DFT results

Fe2AlSi (space group Fm-3m)
functional: DFT-HSE06
calculated band-gap energy: 0.00 eV

Pt2Fe7 (space group P-31m)
functional: DFT-PBEsol
total magnetic moment per atom: 2.16 μB/atom

MgLa2HfO6 (space group R-3), on the lattice of MgLa2GeO6
functional: LDA+U
calculated minimum direct energy gap: 4.562 eV

PdNi2AgSn2 (space group Cmmm)
functional: DFT-HSE06
average volume per atom: 17.9 Å3/atom